Computed values

HSE gives MoCu₃S₄ [P4̄2m] a computed band-gap energy of 0.00 eV. PBEsol+SOC gives UCu₂Sn₂ [P4/nmm] a density of states within about 0.2 eV of the Fermi energy of 1.529 states/eV per atom, a maximum local spin moment of 1.962 μ_B and a largest absolute orbital contribution to an atom's magnetic moment of 3.380 μ_B. r²SCAN predicts that Ta₂Ge₃ [C2/m] has a calculated density of 11.68 g/cc, an average nearest-neighbor distance ⟨d_NN⟩ of 2.659 Å, a lattice parameter along the a axis of 9.276 Å, a cell parameter along the b axis of 3.625 Å, a cell length c of 6.538 Å and a lattice parameter β (conventional cell) of 131.4 °. r2SCAN+rVV10 predicts that WMo₃Se₃Te₅ [P3m1] (+1.5% (0001) biaxial strain) (remark: doubtful: the gap is so narrow that the bands may be crossed or inverted) has a computed minimum direct band gap of 0.747 eV. Experiment gives Nb2O5 (phase not stated) an electron mass of 3 m_e (density-of-states). r²SCAN predicts that B-Nb2O5 [C2/c] has an electron effective mass m* of 1.25 mₑ. r²SCAN predicts that SnGe₄SiN₈ [Pm] (under +3.6% shear between [100] and [010]) has an average nearest-neighbor distance ⟨d_NN⟩ of 1.817 Å, a distance from tin to the closest atom in its first coordination shell of 1.946 Å and a longest Sn bond length in the first coordination shell of 2.012 Å. r²SCAN gives CoZr₄N₅ [I4/m] (remark: not the ground state) a total magnetic moment per atom of 0.24 μB per atom. HSE gives Tl₆OSe₂ [P3̄m1] a computed minimum direct band gap of 1.081 eV and a direction-averaged hole mass m_h (harmonic mean) of 0.546 mₑ.